{"formula": "Cs₂CuAuBr₆", "sg": "I4/mmm", "xc": "PBEsol", "Debye temperature Θ_D from the average sound velocity [K]": 132.5}
{"formula": "Zr₂V₂CN", "sg": "P2/m", "xc": "SG4", "E_f [eV per atom]": -0.86}
{"formula": "D03 triiron silicide", "case": "uniaxial strain ∥ [110]: -2.4%", "xc": "r²SCAN", "softest optical mode frequency at q = 0 (negative if unstable) [1/cm]": 234.7}
{"formula": "KZrNO₅", "sg": "C2/c", "xc": "HSE06", "computed VBM–CBM gap [eV]": 4.50}
{"formula": "CsRb₂I₃", "sg": "P3̄m1", "xc": "PBEsol", "cell volume per atom [Å3/atom]": 50.9}
{"formula": "AuGeAs₂", "sg": "C2/m", "case": "external pressure of 5 GPa", "xc": "AM05", "cell volume per atom [Å3/atom]": 18.5}
{"formula": "Cs₂TiBr₅I", "sg": "I4mm", "xc": "PBEsol", "directional harmonic mean hole mass ⟨1/m_h*⟩⁻¹ [m_0]": 0.796, "G_Hill [GPa]": 5.99, "Young's modulus (Voigt–Reuss–Hill average) [GPa]": 15.22, "single-crystal elastic constant C11 [GPa]": 20.31, "single-crystal elastic constant C12 [GPa]": 5.07}
{"formula": "CdAlPS", "sg": "R3m", "xc": "r²SCAN", "single-crystal elastic constant C13 [GPa]": 46.77, "single-crystal elastic constant C33 [GPa]": 150.0, "single-crystal elastic constant C44 [GPa]": 27.91, "ν_H": 0.309, "polycrystalline longitudinal sound velocity [km/s]": 5.656, "speed of sound (shear waves, polycrystal) [km/s]": 2.974}